First-principles data

compound; space group; system; functional; calculated energy gap [eV]
cadmium mercury zinc selenide (CdHgZnSe₃); Cm; (010) surface, 6.3 Å film; optB86b-vdW; 1.19
yttrium lead carbide (Y₃PbC); Pm-3m; -; GGA-PBEsol; 0.00
AgGaSe₂O₈; C2/m; -; DD-RSH-CAM; 5.14
titanium molybdenum carbide (TiMoC); R3m; (11-20) surface, 6.0 Å film; LDA; 0.00
Ti5Sb; Cmmm; -; HSE; 0.00
potassium indium sulfide (KInS₂); Pna2₁; -; HSE; 3.15
intermetallic Ni₄PdSn; P-1; -; r²SCAN; 0.00
(010) intermetallic TiRh₂ surface; Pnma; 8.2 Å film; HSE12s; 0.00
strontium zinc fluoride (Sr₄Zn₃F₁₄); P-62m; -; HSE; 7.32
RbAgH₂Br₄; I222; -; HISS; 4.80
zirconium cobalt germanide (ZrCoGe); P4/nmm; (001) surface, 6.4 Å film; LDA; 0.00
intermetallic MoRh₈; I4/mmm; -; HSE; 0.00
zirconium platinum silicide (ZrPtSi₂); Cmcm; (001) surface, 9.8 Å film; HSE; 0.00
(010) double perovskite Sr₂InReO₆ surface; -; 8.6 Å film; HSE; 1.56
VOF; P41212; (001) surface, 4.6 Å film; GGA-PBEsol; 0.00
TiRu4Si2Ge; Pmmm; -; HSEsol; 0.00